Computed values

AuCu2Sn3 (space group Cm), +0.75% biaxial strain in the (001) plane; r²SCAN+D3(BJ); volume 19.9 Å³ per atom
palladium disulfide (space group P3̄m1, No. 164); SCAN (remark: doubtful: it includes the strain energy of another functional's geometry); energy relative to the Pbca structure 103.7 meV/atom